First-principles data

[PBE+D3(BJ)] BiSbTe3 (R3m), sheet, 3 layers: mean nearest-neighbor separation = 3.059 Å, vertical height h between the lowest and highest atoms = 27.65 Å, mean interlayer spacing ⟨d⟩ = 10.09 Å
[DFT-PBE] rhombohedral zirconium titanium nitride (ZrTiN2) (R-3m), neutral N vacancy defect (v_N) (next to 6 Ti), 32-atom cell, μ_i = μ_i(pure element): defect formation enthalpy ΔH_f = 2.45 eV